| Compound | Space group | Case | Theory | Remark | E_surf [J/m²] |
|---|---|---|---|---|---|
| RhHf5Sb2 | I4/mcm, tetragonal | (100) slab, 10.9 Å thick film | SOGGA | doubtful: it includes the strain energy of another functional's geometry | 1.6 |
| Bi3AsS3 | P21/m, monoclinic | (010) slab, 6.2 Å thick film | DFT (r2SCAN) | - | 0.6 |